## AbA BcB stacking state of parallel-aligned bilayer H-MoTe2, anion sites in capitals, lowest plane first, at a biaxial strain of +2%
rev-vdW-DF2 results
remark: not checked against measurements
valence band maximum with respect to the top-surface vacuum level: -4.947 eV
conduction band edge with respect to the vacuum level above the slab: -4.260 eV

## amorphous InGaZnO4, O atom (bonded to 1 In, 1 Ga and 1 Zn; 3.21 Å from the defect) at interstitial H (charge +1; as a hydroxyl; nearest metals Zn at 2.4 Å, Zn at 2.5 Å, Zn at 2.6 Å, In at 2.7 Å and Zn at 2.9 Å)
LAK on r2SCAN geometries results
remark: such values missed their lab check; a learned potential made the glass; includes a lasting rearrangement of the glass; the sign means little, as η is near 1
nuclear quadrupole coupling constant C_Q of ¹⁷O: -2.59 MHz

## methylated amorphous SiO2 with 2.8 Si-CH3/nm² and 1.4 OH/nm² (model of SiOCH), reaction O-H* + SiH(NMe2)3 → O-SiH(NMe2)2* + HNMe2 (SiH(NMe2)3 = tris(dimethylamino)silane), 1.45 nm² supercell, gas pressure 10 Pa
transition-state theory on rev-vdW-DF2//r2SCAN+rVV10 results
remark: this method missed its lab check on sticking probabilities; a higher saddle may lie on the way; one patch of a glass that a learned potential made; the slab may have a lower form
Arrhenius parameter E_a for the rate constant from the adsorbed state at 250 °C: 0.53 eV
base-10 logarithm of the unimolecular rate constant from the adsorbed state in s⁻¹ at 250 °C: 6.2
log10(k_−1/s⁻¹) for the reverse step at 250 °C: 11.1
log10 of the probability of reaction per gas-surface collision at 250 °C: -5.4

## Cu(111) (clean surface), reaction HfCp(NMe2)3 → C11H22HfN3* + H* (by C-H scission; HfCp(NMe2)3 = (cyclopentadienyl)tris(dimethylamido)hafnium) at a full inhibitor layer of benzotriazole (bound by benzotriazole → C6H4N3* + ½ H2; 4.7 per nm²), less one molecule per cell,, 1.48 nm² surface unit cell
r2SCAN+rVV10 results
remark: not checked against measurements; a product has no bond to the surface, and might desorb; the inhibitors move aside, over an unknown barrier
adsorbed-product state energy with respect to the isolated reactants: -0.19 eV